Ag2BaSe3SiTe (P1, triclinic) was studied in r²SCAN+rVV10, where its Si–Se nearest-neighbor distance equals 2.27 Å, its Si–Te nearest-neighbor distance equals 2.52 Å, its Ag–Se nearest-neighbor distance equals 2.58 Å and its Ba–Se nearest-neighbor distance equals 3.39 Å.
Within r²SCAN+rVV10, CaCl6PuRb (P-31c, trigonal) is found to have an energy above the convex hull of 50 meV/atom, a cohesive energy of the solid of 4.17 eV/atom, a density of 3.24 g/cm3 and a heat of formation with spin-orbit effects included of -2.530 eV/atom.